First-principles data

Compound; Space group; System; observed; Functional; Remark; Result
ordered Ta₀.₅Nb₀.₅Sb; P1, no. 1; P1 order; -; DFT-PBE; doubtful: it includes the strain energy of another functional's geometry; energy relative to the ordered Pc structure 0.200 meV per atom
TaW2N3; R32; -; -; MACE-MPA-0 (machine-learned potential); -; average volume per atom 10 Å^3/atom
MoCrSb4; P2; -2% biaxial strain in the (010) plane; -; DFT-PBE; -; "D(E) averaged from about 0.4 eV below to about 0.4 eV above E_F 0.624 states/eV per atom; maximum local spin moment 2.631 μ_B; strain energy 10.96 meV per atom; mean in-plane stress σ_∥ (positive = tensile) -3.889 GPa"
open-framework Si (Si24); -; +3% biaxial strain in the (100) plane, other dimensions held; unstrained Si (phase not stated): electron mass 0.19 m_e (smallest effective mass); DFT-PBEsol; -; electron effective mass m* 0.28 m_0
ordered PbS₀.₅Se₀.₅; R-3m, no. 166; -; -; RPBE; doubtful: it includes the strain energy of another functional's geometry; relative total energy (Pmmm phase taken as zero) -4.95 meV per atom
NdLaCrGa₆; F-43m, no. 216; -; -; DFT-PBE; -; average volume per atom 20 Å^3/atom
BaSc₂TiO₆; R32, no. 155; -; -; DFT-PBEsol; -; average volume per atom 13 Å^3/atom
Sn3Ge8Si3; Cm; +0.75% uniaxial strain along [001]; -; DFT-PBE; -; "D(E) averaged from about 0.4 eV below to about 0.4 eV above E_F 0.086 states/eV per atom; strain energy 0.319 meV per atom; uniaxial stress (tension positive) 0.563 GPa"
LiCa2BiTi4O12; I4/mmm; at 4 GPa; -; DFT (LDA); -; average volume per atom 11 Å^3/atom
AlInO3; R3c; +1.6% biaxial strain in the (0001) plane; -; PBE+D3(BJ); -; theoretical electronic band gap 2.3 eV
RbHgF₃; Pm-3m, no. 221; +3% biaxial strain in the (001) plane, other dimensions held; -; CHGNet 0.3.0 (machine-learned potential); -; "strain energy 9.925 meV per atom; mean in-plane stress σ_∥ (positive = tensile) 2.609 GPa"
AlBAs2; R3m; -; -; DFT (r2SCAN); -; theoretical electronic band gap 0.8 eV
rhombohedral BiAlO3; R3c; +1.2% uniaxial strain along [0001]; -; PW91; -; harmonic average of the effective mass of holes over crystal directions 1.827 m_0
TaNbCN; Cm, no. 8; -; -; MACE-MPA-0 (machine-learned potential); -; incompressibility 323 GPa
ZnSnO₃; R32, no. 155; +2.4% biaxial strain in the (0001) plane, other dimensions held; -; DFT-PBE; -; "average nearest-neighbor distance ⟨d_NN⟩ 2.087 angstrom; distance from zinc to the closest atom in its first coordination shell 2.090 angstrom; maximum first-shell Zn–neighbour separation r_max 2.090 angstrom"
InGaAsBi; Cm, no. 8; -; -; DFT-PBEsol; -; E_f 0.0 eV atom⁻¹
ordered Sn₀.₃₇₅Ge₀.₃₇₅Si₀.₂₅; P3m1, no. 156; -; -; DFT (r2SCAN); doubtful: it includes the strain energy of another functional's geometry; E_f 0.1 eV atom⁻¹
Na4SnO4; P-1; -1.5% uniaxial strain along [001]; -; DFT-PBEsol; -; "lattice parameter a 5.896 angstrom; b-axis length 5.908 angstrom; c lattice constant 8.714 angstrom; theoretical density 3.405 g/cm3; average nearest-neighbor distance ⟨d_NN⟩ 2.127 angstrom; distance from sodium to the closest atom in its first coordination shell 2.286 angstrom"
ordered Cd₀.₅Hg₀.₅Se₀.₅Te₀.₅; R3m, no. 160; +1% uniaxial strain along [0001]; -; PET-OMAD-S (machine-learned potential); -; "strain energy 0.543 meV per atom; uniaxial stress (tension positive) 0.544 GPa"
BaAl₂ZrO₆; P4/mmm, no. 123; -; -; HSE06@PBE; -; theoretical electronic band gap 3.6 eV
SnSSe; P3m1, no. 156; P3m1 order with 10% unlike pairs; -; r²SCAN+D3(BJ); doubtful: it includes the strain energy of another functional's geometry; energy relative to the P3m1 ordering with 20% unlike pairs -0.058 meV per atom
BiFeO₃; R3m, no. 160; at 12 GPa; BiFeO3 (R3c) at ambient pressure: density 8.38 g/cm³ (bulk); DFT-PBEsol; -; "lattice parameter a 5.292 angstrom; c lattice constant 6.606 angstrom; theoretical density 9.725 g/cm3; average nearest-neighbor distance ⟨d_NN⟩ 1.958 angstrom; distance from oxygen to the closest atom in its first coordination shell 1.868 angstrom; maximum first-shell O–neighbour separation r_max 1.904 angstrom"
15R-ZnS; -; -; ZnS (phase not stated): hole mass 0.58 m_e; DFT-PBE; -; harmonic average of the effective mass of holes over crystal directions 0.408 m_0
AlSb₂PTe₅; P-3m1, no. 164; P-3m1 order with 33% unlike pairs; -; r²SCAN+rVV10; -; D(E) averaged from about 0.4 eV below to about 0.4 eV above E_F 0.366 states/eV per atom